DFT results

| formula | symmetry | theory | heat of formation [eV/atom] |
|---|---|---|---|
| francium lithium thallium bromide Fr2LiTlBr6 | Fm-3m | r2SCAN+rVV10 | -1.43 |
| potassium sodium palladium hydride KNaPdH4 | I-4m2 | r2SCAN meta-GGA | -0.31 |
| SrLa4Pt4 intermetallic | I4/m | r2SCAN meta-GGA | -1.10 |
| C6H10Cl4CuN8 | P21/c | r2SCAN+rVV10 | -0.10 |
| YMg3Zn4 | P4/mmm | r2SCAN meta-GGA | -0.19 |
| Sb3 Se4 | C2/m | r2SCAN+rVV10 | -0.14 |
| cesium chromium sulfide Cs5Cr2S6 | P1 | r2SCAN+rVV10 | -1.23 |
| GeAs2O4 | P21/c | r2SCAN meta-GGA | -1.24 |
| ScIrAl2 intermetallic | Cmcm | r2SCAN meta-GGA | -0.91 |
| hafnium zinc oxide Hf3ZnO | Cmcm | r2SCAN meta-GGA | -1.23 |
| lanthanum silicide La4Si7 | C2221 | r2SCAN meta-GGA | -0.74 |
| Ti2CoNiRh2Al2 | P-4m2 | r2SCAN meta-GGA | -0.83 |